Task: estimate the r2SCAN meta-GGA result for delafossite AgAlO2(01-12) [R-3m, No. 166] (top layer O, then AgAl).
Answer: surface energy 0.99 J/m²

Task: estimate the r2SCAN meta-GGA result for BaMg2P2(001) [I4/mmm, No. 139] (top layer half a layer of Ba, then P).
Answer: surface energy 0.62 J/m²

Q: What does r2SCAN+rVV10 give for SnS(150) [Cmc2_1, No. 36] (top layer Sn, then S and Sn)?
A: The surface energy is 0.45 J/m².

Q: What does r2SCAN+rVV10 give for SrCaZnAs2(100) [Cmc2_1, No. 36] (top layer SrCaZnAs2, then SrCaZnAs2)?
A: The surface energy is 1.14 J/m².

Task: estimate the r2SCAN meta-GGA result for the (010) surface of W2C [Pbcn] (ending in W2C over W2C).
Answer: surface energy 3.50 J/m²

Q: What does r2SCAN meta-GGA give for Zr2Sn(001) [Pnma, No. 62] (top layer Zr, then Sn)?
A: The surface energy is 1.77 J/m².

Task: estimate the r2SCAN meta-GGA result for the (010) surface of MnCo6Al5 [Cmmm] (ending in Co2Al2 over MnCo2Al).
Answer: surface energy 2.11 J/m²

Q: What does r2SCAN+rVV10 give for the (001) surface of CdGa2SnAs4 [I-42m] (ending in half a plane of Ga over 2 As)?
A: The surface energy is 0.88 J/m².

Task: estimate the r2SCAN+rVV10 result for the (1-10) surface of SrP15 [P-1] (ending in half a plane of Sr over P).
Answer: surface energy 0.38 J/m²

Q: What does r2SCAN+U give for the (011) surface plane of Rb2VO(P2O7) [P2_12_12_1, No. 19] (top layer O (out of 3 O), then 2 O (out of 3 O) and RbO)?
A: The surface energy is 0.70 J/m².

Task: estimate the r2SCAN meta-GGA result for ZnSeO3(010) [Pbca, No. 61] (top layer O, then ZnO).
Answer: surface energy 0.53 J/m²

Q: What does r2SCAN+rVV10 give for ordered Hg0.5Cd0.5Se(010) [Cm, No. 8] (top layer HgCdSe2, then HgCdSe2)?
A: The surface energy is 0.38 J/m².

Q: What does r2SCAN meta-GGA give for the (100) surface of Cd2UO5 [C2/c] (ending in O over Cd)?
A: The surface energy is 0.72 J/m².

Task: estimate the r2SCAN meta-GGA result for KY(SeO3)2(001) [Pnma, No. 62] (top layer 2 O, then Se and Y).
Answer: surface energy 0.40 J/m²

Task: estimate the r2SCAN meta-GGA result for Cr3Al(111) [Pm-3n, No. 223] (top layer half a layer of Al, then 3 Cr).
Answer: surface energy 1.97 J/m²

Task: estimate the r2SCAN meta-GGA result for the (010) surface of Sr2GeF8 [C2/m] (ending in 2 F over Sr2GeF4).
Answer: surface energy 0.28 J/m²

Q: What does r2SCAN+rVV10 give for Cd(H2PO3)2·H2O(20-1) [P-1, No. 2] (top layer O (out of HO), then H (out of HO) and CdH2PO3)?
A: The surface energy is 0.51 J/m².

Task: estimate the r2SCAN meta-GGA result for Y5Ru2O12(11-2) [C2/m, No. 12] (top layer O, then RuO4).
Answer: surface energy 1.09 J/m²

Q: What does r2SCAN meta-GGA give for gamma-LiIO3(100) (top layer Li, then O)?
A: The surface energy is 0.38 J/m².

Q: What does r2SCAN+U give for Co(VO)2(PO4)2(001) [P2_1/c, No. 14] (top layer O (out of O2P), then O, V, O, OP (out of O2P) and O)?
A: The surface energy is 1.34 J/m².

Q: What does r2SCAN meta-GGA give for Zr2Au(001) [I4/mmm, No. 139] (top layer half a layer of Au, then Zr)?
A: The surface energy is 1.50 J/m².

Q: What does r2SCAN+rVV10 give for CeTeCl(101) [Pnma, No. 62] (top layer CeTe, then Te)?
A: The surface energy is 0.72 J/m².

Task: estimate the r2SCAN+rVV10 result for Na2AuBi(100) [Cmcm, No. 63] (top layer Na, then AuBi).
Answer: surface energy 0.38 J/m²

Task: estimate the r2SCAN meta-GGA result for Sr3ZnRhO6(11-20) [R-3c, No. 167] (top layer 2 Sr, then 2 O).
Answer: surface energy 1.04 J/m²

Task: estimate the r2SCAN meta-GGA result for WMn2B4(011) [Immm, No. 71] (top layer B, then B and Mn).
Answer: surface energy 2.78 J/m²

Task: estimate the r2SCAN+rVV10 result for Sb2Se3(100) [C2/m, No. 12] (top layer Se, then Sb).
Answer: surface energy 0.20 J/m²

Task: estimate the r2SCAN meta-GGA result for Sc2SiS(001) [Cmcm, No. 63] (top layer Sc2SiS, then Sc2SiS).
Answer: surface energy 1.27 J/m²

Task: estimate the r2SCAN meta-GGA result for CsK2Sc(PO4)2(01-11) [P-3m1, No. 164] (top layer half a layer of CsO2, then K).
Answer: surface energy 0.60 J/m²

Task: estimate the r2SCAN meta-GGA result for Y5Sn3(10-11) [P6_3/mcm, No. 193] (top layer Y, then Sn).
Answer: surface energy 1.22 J/m²

Q: What does r2SCAN+rVV10 give for SrHfSb2(0001) [R-3m, No. 166] (top layer half a layer of Sr, then Sb)?
A: The surface energy is 1.15 J/m².

Q: What does r2SCAN+U give for the (010) surface of ZnFe2(SeO3)4 [Pc] (ending in 2 O over Se)?
A: The surface energy is 0.52 J/m².

Q: What does r2SCAN meta-GGA give for beta-CaB4O7(110) (top layer BO, then 2 O)?
A: The surface energy is 1.03 J/m².